First-principles data

1. monoclinic Ga2AlN2As (Pm), neutral As antisite on the Ga site (site 1 of 4), 24 atoms per supercell: rev-vdW-DF2 density of states within about 0.4 eV of the Fermi level 0.080 states/eV per atom
2. tetragonal Ta3Nb2Au (P4/mmm), neutral He interstitial, 24 atoms per supercell: HSE06 density of states within about 0.4 eV of the Fermi level 0.686 states/eV per atom
3. Sr2In (P31m), Ag substituting for In (6-fold site), 1 in 9: r2SCAN density of states within about 0.4 eV of the Fermi level 0.870 states/eV per atom
4. FeCo3Ni (R3m), Cr substituting for Fe, 1 in 7: PBEsol (remark: doubtful) density of states within about 0.4 eV of the Fermi level 1.207 states/eV per atom, spin polarisation near the Fermi level -42.30 %, net spin moment of the cell 47.77 μB, largest spin moment on one atom 2.184 μB
5. Sr4PdAu3Zn4 (Pm): LDA density of states within about 0.4 eV of the Fermi level 0.532 states/eV per atom
6. tetragonal Ti2MoBi (P4/mmm), substitutional Mn impurity at the Ti site, on 1 of 16 sublattice sites: PBEsol density of states within about 0.4 eV of the Fermi level 0.778 states/eV per atom, spin polarisation near the Fermi level 1.96 %, net spin moment of the cell 3.259 μB, largest spin moment on one atom 3.107 μB
7. tetragonal MoCoNi2Si5 (I-4m2), substitutional Re impurity at the Mo site, on 1 of 5 sublattice sites: HSE06 density of states within about 0.4 eV of the Fermi level 0.277 states/eV per atom
8. monoclinic PtCoNi2Ge4 (Pm): r2SCAN density of states within about 0.4 eV of the Fermi level 0.326 states/eV per atom, energy of mixing from PtNi3Ge4 and PtCo3Ge4 in the Pm structure -16.17 meV/atom
9. tetragonal AgIn5 (I4/mcm), substitutional Sn impurity at the In site (9-fold site), on 1 of 20 sublattice sites: LDA density of states within about 0.4 eV of the Fermi level 0.430 states/eV per atom
10. monoclinic Si5CGe4 (Cm), substitutional In impurity at the Si site (site 4 of 5), on 1 of 20 sublattice sites: PBEsol density of states within about 0.4 eV of the Fermi level 0.125 states/eV per atom
11. Mg4Pd3 (R-3), neutral Mg vacancy (next to 7 Mg and 7 Pd), 28-atom cell: HSE06 (remark: doubtful: a label or description may not fit the structure that was computed) density of states within about 0.4 eV of the Fermi level 0.335 states/eV per atom
12. triclinic In4Ga2N5As (P1), neutral N vacancy defect (site 4 of 5), 24 atoms per supercell: r2SCAN density of states within about 0.4 eV of the Fermi level 0.172 states/eV per atom